Computed values

Within HSE06, NaLiSc2S4 (P3m1) (superlattice, 3/3 stacking) is found to have a calculated energy gap of 2.50 eV.

Within HSE06, Pb3SnSe2Te2 (Cm) is found to have a calculated energy gap of 0.86 eV.